First-principles data

r2SCAN+rVV10 gives Fd-3m LaRu2(111)/P6/mmm ScB2(0001) a work of separation of 4.78 J/m², a shortest distance across of 2.26 Å and a contact potential of -2.87 eV. r2SCAN+rVV10 with HSE06 band edges predicts that P-3m1 ThCu2P2(0001) with a P42/nmc ZrO2(100) overlayer has a valence offset (film less substrate) of -3.14 eV and a conduction offset (film less substrate) of 2.21 eV. r2SCAN+rVV10 with HSE06 band edges gives Im-3m Ta(110)/R-3m RbNdO2(0001) (remark: this method failed a lab check: a barrier's change between two metals on one substrate; 4f levels left out) an electron barrier of 4.06 eV and a hole barrier of 0.73 eV. r2SCAN with HSE06 band edges predicts that ScCo on a diamond(110) substrate (remark: this method failed its lab check) has an electron barrier of 4.23 eV and a hole barrier of 1.06 eV. r2SCAN with HSE06 band edges gives Re3B on a GaN(000-1) substrate (remark: this method failed its lab check) an electron barrier of 0.79 eV and a hole barrier of 2.36 eV. r2SCAN with hybrid band edges predicts that the a-Sc0.5Ti0.5O1.07N0.46/In2AsP insulator-semiconductor interface (remark: a learned potential made the glass; this method failed its lab check) has an electron barrier of 1.579 eV and a hole barrier of 1.369 eV. r2SCAN with HSE06 band edges predicts that SrSi on Si(111), with segregated Li (remark: this method failed its lab check) has an electron barrier of 0.72 eV and a hole barrier of 0.40 eV. r2SCAN+rVV10 with dielectric-dependent hybrid r2SCAN band edges predicts that P-4m2 InGaAs2(100) [zincblende (110)] on I-42d CuAlTe2(110) (remark: not checked against measurements) has a valence offset (film less substrate) of 0.06 eV and a conduction offset (film less substrate) of -1.58 eV. r2SCAN with HSE06's opening predicts that amorphous SiO2/largely crystalline HfO2 with a mixed oxide layer of 75% Mo and 25% Ba (remark: a learned potential made the glass) has a calculated slab gap of 3.169 eV. DFT (r2SCAN) gives RuSb on a β-Ga2O3(100) substrate an interface energy of 1.20 J/m². dielectric-dependent PBE0 predicts that the a-Al0.8B0.2O1.09N0.27/GaN insulator-semiconductor interface (remark: a learned potential made the glass) has a calculated insulator gap of 6.434 eV. r2SCAN+rVV10 predicts that I-42d AgAlS2(110)/I-42d ZnGeP2(110) has a work of separation of 1.58 J/m², a shortest distance across of 2.30 Å and an interface dipole of 0.05 eV.